Task: estimate the transition-state theory on rev-vdW-DF2//r2SCAN+rVV10 (no better than guessing on published processes) result for the initial uptake of SiH2Cl2 with no inhibitor on Si0.5Ge0.5(100)-(2×1), with one Cl on each dimer atom versus amorphous Al2O3 with 7.2 OH per nm² (precursor at 10 Pa) (remark: this method missed its lab check on sticking probabilities; first steps on ideal surfaces, not a film's selectivity; one patch of a glass that a learned potential made; the limits are for a further step that takes 1 s or no time; the slab has a lower form; this approach missed its lab check on selectivity; uptake on Al2O3 may be too high; uptake on Cl-terminated SiGe may be too low).
Answer: lower limit of log10 of the uptake rate on Cl-terminated SiGe over that on Al2O3 (400 °C) -25.7, lower limit of log10 of the uptake rate on Cl-terminated SiGe over that on Al2O3 (500 °C) -24.1, lower limit of log10 of the uptake rate on Cl-terminated SiGe over that on Al2O3 (600 °C) -22.8, upper limit of log10 of the uptake rate on Cl-terminated SiGe over that on Al2O3 (400 °C) -12.0, upper limit of log10 of the uptake rate on Cl-terminated SiGe over that on Al2O3 (500 °C) -10.4 and upper limit of log10 of the uptake rate on Cl-terminated SiGe over that on Al2O3 (600 °C) -9.2